Simulation summary

A surface O atom (bonded to 3 Zn, and to Si of the adsorbate; 1.6 Å below the adsorbate-free surface's top heavy atom) beside intact adsorbed SiCl4 on InGaZnO4 (amorphous, bare surface) (areal coverage of 0.86 per square nanometer) was studied in r2SCAN+rVV10 (remark: one small patch, and a learned potential made the glass; at best metastable, as a reacted form is lower), where its shortest bond length O-Zn equals 1.98 Å, its longest bond length O-Zn equals 2.07 Å and its bond length O-Si (to the adsorbate) equals 1.74 Å.